We ran PET-OMat-S (machine-learned potential) on LaPd5P (P4/mmm) and found that its mean atomic volume is 18 A^3/atom.

When trigonal H2As2ZrO6 (P-3, no. 147) is calculated with HSE06+D3, the mean atomic volume is 13 A^3/atom.

We ran DFT (PBEsol) on černýite (Cu2CdSnS4) (+2.4% uniaxial strain along [100]) and found that its mean atomic volume is 21 A^3/atom.

When Sc4RuAg3 (P4/mmm) is calculated with MS0, the mean atomic volume is 19 A^3/atom.